1. NiSi2P3 (Imm2): LDA computed band gap 0.0 eV
2. Sc2PAs (P4/mmm), neutral H interstitial, relative to the pure elements, supercell of 32 atoms: r²SCAN formation enthalpy 0.8 eV
3. TiCu5 (F-43m): HSE06 Poisson's ratio (Voigt–Reuss–Hill average) 0.304, polycrystalline longitudinal sound velocity 5.262 km s⁻¹, v_t (polycrystal) 2.792 km s⁻¹, elastic Debye temperature θ_D 396.6 K
4. (100)-oriented CaSc2Pd2 surface (P4/mbm), 11.7 Å thin film: HSE06 computed band gap 0.0 eV
5. (10-10)-oriented V3W3Ge2 surface (R32), 9.8 Å thin film: PBEsol WF 4.3 eV
6. AgZn4 (I4/mmm), neutral vacancy on the Zn sublattice (next to 12 Zn), supercell size: 25 atoms, chemical potential limit: Ag-rich: PBEsol (remark: doubtful) formation enthalpy 0.4 eV
7. NbV2Ga2, (001)-oriented slab, ~10 Å thick ({110} of the parent tetragonal lattice), outermost V replaced by Ti: HSE12s (remark: doubtful) WF 2.8 eV
8. Zr2PtNiGe4 (Pm), Sb at the Ge position (next to 2 Ni and 1 Pt), 1-in-16 replacement: HSE12s density of states within about 0.4 eV of the Fermi energy 0.407 states/eV per atom